crystal & space group & method & result \\
\hline
K2Sc2US6 & C2/m & r2SCAN+rVV10 & shortest Sc–S bond length 2.60 Å; shortest U–S bond length 2.69 Å; shortest K–S bond length 3.13 Å \\
NiLaLiP$_{2}$ & P4/nmm & r²SCAN & shortest Ni–P bond length 2.29 Å; shortest Li–P bond length 2.58 Å; shortest La–P bond length 3.07 Å \\
TiRb$_{2}$PoSe$_{2}$ & C2/m & r2SCAN+rVV10 & shortest Ti–Se bond length 2.33 Å; shortest Ti–Po bond length 2.64 Å; shortest Rb–Se bond length 3.36 Å \\
Rh$_{3}$La$_{6}$C & P2$_{1}$/c & r²SCAN & shortest La–C bond length 2.59 Å; shortest La–Rh bond length 2.78 Å \\
IrRu$_{2}$ScC & P4/mmm & r²SCAN & shortest Ir–C bond length 2.01 Å; shortest Ru–C bond length 2.04 Å; shortest Sc–Ru bond length 2.87 Å \\
Al$_{2}$GaCa$_{2}$ & C2/m & r²SCAN & shortest Ga–Al bond length 2.64 Å; shortest Ca–Al bond length 3.15 Å \\
GdCu5 & F-43m & r²SCAN & minimum Cu–Cu interatomic distance 2.45 Å; shortest Gd–Cu bond length 2.91 Å \\
Co$_{3}$Sc$_{2}$Si & P6$_{3}$/mmc & r²SCAN & minimum Co–Co interatomic distance 2.38 Å; shortest Co–Si bond length 2.47 Å; shortest Sc–Co bond length 2.86 Å \\
PuLa$_{2}$Rb$_{3}$O$_{6}$ & C2/m & r²SCAN & shortest Pu–O bond length 2.39 Å; shortest La–O bond length 2.46 Å; shortest Rb–O bond length 2.95 Å \\
GaZnAg & P3m1 & r²SCAN & shortest Zn–Ga bond length 2.73 Å; shortest Ag–Zn bond length 2.74 Å \\
Ru2PtAl3 & Cmmm & r²SCAN & shortest Ru–Al bond length 2.56 Å; shortest Pt–Al bond length 2.59 Å \\
LaMg2Ni3 & P6/mmm & r²SCAN & shortest La–Ni bond length 2.65 Å; shortest Mg–Ni bond length 2.68 Å \\
Al$_{3}$Ru$_{4}$Zr & P4/mmm & r²SCAN & shortest Ru–Al bond length 2.60 Å; shortest Zr–Ru bond length 2.70 Å \\
VIrAl2 & P4/mmm & r²SCAN & shortest Ir–Al bond length 2.58 Å; shortest V–Al bond length 2.71 Å \\
MnCdKCl$_{5}$ & C2/c & r2SCAN+U+rVV10 & shortest Mn–Cl bond length 2.36 Å; shortest Cd–Cl bond length 2.52 Å; shortest K–Cl bond length 3.07 Å \\
AlScMgO$_{4}$ & R3m & r²SCAN & shortest Al–O bond length 1.85 Å; shortest Mg–O bond length 1.95 Å; shortest Sc–O bond length 2.13 Å \\
GaPt$_{9}$Y$_{3}$B$_{2}$ & P$\bar{3}$m1 & r²SCAN & shortest Pt–B bond length 2.09 Å; shortest Pt–Ga bond length 2.53 Å; shortest Y–Pt bond length 2.84 Å \\
SmCsP$_{4}$O$_{12}$ & P2$_{1}$/c & r²SCAN & shortest P–O bond length 1.48 Å; shortest Sm–O bond length 2.35 Å; shortest Cs–O bond length 3.08 Å \\
C8H10BrN3O2 & Cc & r2SCAN+rVV10 & shortest H–N bond length 1.01 Å; shortest C–H bond length 1.08 Å; shortest C–O bond length 1.23 Å; shortest C–N bond length 1.33 Å; minimum C–C interatomic distance 1.37 Å; shortest H–Br bond length 2.35 Å \\
Ca$_{3}$SrTe$_{4}$ & Cmmm & r2SCAN+rVV10 & shortest Ca–Te bond length 3.16 Å; shortest Sr–Te bond length 3.27 Å \\
La8Sb5Te & I-4 & r2SCAN+rVV10 & shortest La–Sb bond length 3.21 Å; shortest La–Te bond length 3.23 Å \\
C11H17N5O5 & C2 & r2SCAN+rVV10 & shortest H–O bond length 0.97 Å; shortest H–N bond length 1.01 Å; shortest C–H bond length 1.08 Å; shortest C–N bond length 1.32 Å; minimum C–C interatomic distance 1.39 Å; shortest C–O bond length 1.40 Å \\
V$_{2}$OF$_{5}$ & Pc & r2SCAN+U & shortest V–O bond length 1.64 Å; shortest V–F bond length 1.89 Å \\
TlKSiF$_{6}$ & P312 & r²SCAN & shortest Si–F bond length 1.70 Å; shortest K–F bond length 2.58 Å; shortest Tl–F bond length 2.84 Å \\